Calculated properties

Q: What does rev-vdW-DF2 give for AbC BaC-stacked SnSSe on HfSe2, with SnSSe ordered Se-Sn-S from the bottom (stacking listed bottom to top, anions in uppercase, layers strained to a common in-plane lattice constant) (remark: not checked against measurements; sensitive to the choice of valence shells)?
A: The E − E(AbC AcB) is 14.90 meV per unit cell and the van der Waals gap (distance between facing atomic planes) is 3.136 angstrom.